Simulation summary

Q: What does HSE06 on r²SCAN geometries give for an O atom (bonded to 1 In, 1 Ga and 2 Zn; to 1 In, 1 Ga and 1 Zn without the defect; 3.80 Å from the defect) at interstitial H (charge +1; as a hydroxyl; nearest metals In at 2.6 Å, Zn at 2.6 Å, In at 2.6 Å, Ga at 2.7 Å and Zn at 2.9 Å) in amorphous InGaZnO4 (cooled at 3 K/ps) (remark: such values missed their lab check; a learned potential made the glass; includes a lasting rearrangement of the glass; the sign means little, as η is near 1)?
A: The ¹⁷O QCC (C_Q) is 2.49 MHz.